DFT results

## interface between NbIr and β-Ga$_2$O$_3$(001)
DFT-r2SCAN results
areal energy density of the interface: 0.02 J/m²

## interface between ScSi and 3C-SiC(001)
DFT-r2SCAN results
areal energy density of the interface: 2.24 J/m²